First-principles data

At the PET-MAD-S 1.6 (machine-learned potential) level, tetragonal RbK₃Bi₈ (P-4m2) (remark: doubtful) shows a mixing enthalpy with respect to Fd-3m KBi₂ and Fd-3m RbBi₂ of -0.062 meV atom⁻¹.